First-principles data

r²SCAN+D3(BJ)-ATM run on niobium molybdenum vanadium sulfide Nb2MoVS8 (space group No. 187), bromine at the sulfur position (site 2 of 4), 1 in every 24 substituted finished: ΔE_sub = 1.0 eV